DFT results

Task: estimate the r2SCAN result for rhombohedral Ga12InAg6 (R-3m, #166).
Answer: 400–700 nm absorption cross section per volume of a sphere in water in the small-particle limit 7.6 μm²/μm³ and 700–1350 nm absorption cross section per volume of a sphere in water in the small-particle limit 1.7 μm²/μm³

Q: What does r²SCAN+rVV10 give for CsGeP (P63mc)?
A: The heat of formation is -0.3 eV/atom.